Calculated properties

GeBi2Te4, 2D slab, uniaxially strained in-plane by +1%, normal to a shortest lattice vector, remaining dimensions unchanged by revPBE (remark: doubtful) => ionization potential 4.62 eV